Fm$\bar{3}$m Ag (110) on an I$\bar{4}$3d Bi$_4$Si$_3$O$_{12}$ (110) substrate; r2SCAN+rVV10; minimum interfacial distance: 2.23 Å; interfacial dipole: -0.139 eV
film of Zn (0001) on MoN-ended MoN (11$\bar{2}$0) (δ-MoN type); r2SCAN+rVV10; ideal work of separation (W$_{sep}$): 2.02 J/m2; work of adhesion (limited to the metal's work of cohesion): 1.15 J/m2; Young contact angle θ$_Y$: 0 degrees; separation between the metal and substrate slabs: 2.17 Å
F$\bar{4}$3m AlSb (110) on an I4/mmm Bi$_2$O$_2$Te (103) substrate; r2SCAN+rVV10; separation work: 1.03 J/m2; minimum interfacial distance: 1.75 Å; interfacial dipole: 0.496 eV
P-6m2 MoP(0001) on Fd-3m MgAl2O4(111); r2SCAN+rVV10; minimum interfacial distance: 2.30 Å; interfacial dipole: 3.21 eV
Pbca ZnAs (001) on a Fd$\bar{3}$m Si (100) substrate, lattice match 3; r2SCAN+rVV10; separation work: 1.29 J/m2; minimum interfacial distance: 2.31 Å; interfacial dipole: -0.336 eV
Pm$\bar{3}$n V$_3$Ge (110) on a F$\bar{4}$3m ZnSe (110) substrate; r2SCAN+rVV10 (remark: this method failed a lab check: work of separation); separation work: 2.54 J/m2
Y$_4$HfN$_5$ (C2/m), (101) slab; DFT (r2SCAN); workfunction: 1.8 eV
P6$_3$/mmc Hf (0001)/R$\bar{3}$m Ba$_3$V$_2$O$_8$ (01$\bar{1}$5) interface, lattice match 3; r2SCAN+rVV10 with HSE06 band edges (remark: this method failed a lab check: a barrier's change between two metals on one substrate); φ$_{Bn}$: 0.627 eV; φ$_{Bp}$: 4.72 eV
P-4m2 InGaAs2(100) [zincblende (110)] on Pmn21 AgCu2PS4(110); r2SCAN+rVV10 with HSE06 band edges; E$_v$(InGaAs$_2$) - E$_v$(AgCu$_2$PS$_4$): 0.539 eV; E$_c$(InGaAs$_2$) - E$_c$(AgCu$_2$PS$_4$): -1.40 eV
Y6CN2 (C2/m); DFT (r2SCAN); bulk modulus B$_0$: 76 GPa
Pnnm RuP2(010) on Fd-3m Si(111), fit 2; r2SCAN+rVV10 with HSE06 band edges; E$_v$(RuP$_2$) - E$_v$(Si): -0.709 eV; E$_c$(RuP$_2$) - E$_c$(Si): -0.779 eV
Cmc21 MoP2(111) on Pmc21 ScAlN2(010) [wurtzite (10-10)]; r2SCAN+rVV10; minimum interfacial distance: 1.80 Å; interfacial dipole: 3.24 eV